Calculated properties

Formula  Symmetry  Case  Method  Remark  Result
orthorhombic GaSc₂N₃  Immm  -  DFT-PBEsol  without LO-TO splitting  highest optical phonon frequency at Γ 595 cm-1
TiAsCl  P3m1  +1% biaxial strain in the (0001) plane, other dimensions held  PBEsol0  -  calculated band gap Eg 1.98 eV
tetragonal ordered Sn₀.₅Si₀.₅O₂  P4̄2₁m  (001) in-plane biaxial strain of -0.75%  HSE06@PBE  -  calculated minimum direct band gap 3.649 eV
cubic BaZrO3  Pm-3m  -1.6% uniaxial strain along [110]  SevenNet-0 (machine-learned potential)  -  E(ε) − E(0) 2.673 meV per atom; uniaxial stress σ (positive in tension) -3.480 GPa